Computed values

Q: What does r²SCAN give for a Br dopant on a S site in a sheet of YZnPS (site fraction 1/8) (remark: doubtful)?
A: The vacuum work function is 4.6 eV.

Task: estimate the r²SCAN result for a P dopant on a Se site in Y4AsSe3 (Pm-3m, no. 221) (site fraction 1/12) (remark: doubtful).
Answer: substitution energy -0.2 eV